Calculated properties

When gaseous Co(dmae)3 (dmae: 2-dimethylaminoethoxo) is calculated with r²SCAN-D4//PBE0-D3(BJ) (remark: a ground state's spin is unsure), the energy of the quintet relative to the triplet is 1.7 kJ/mol and the broken-symmetry singlet–triplet energy difference, E(BS singlet) − E(triplet) is 7.4 kJ mol⁻¹. We ran r²SCAN-D4//PBE0-D3(BJ) on gaseous Ta(OH) (remark: spin-orbit coupling is treated only roughly) and found that its energy of the quintet relative to the triplet is 6.7 kJ/mol and its broken-symmetry singlet–triplet energy difference, E(BS singlet) − E(triplet) is -0.8 kJ mol⁻¹.